| compound | symmetry | system | method | lowest optical phonon at the zone centre (negative if imaginary) [cm⁻¹] |
|---|---|---|---|---|
| ZnS | R3m | +3% biaxial strain in the (0001) plane | HSE | 58.71 |
| Ba2CoAuN | P4/mmm | at 1.5 GPa | r²SCAN | 37.97 |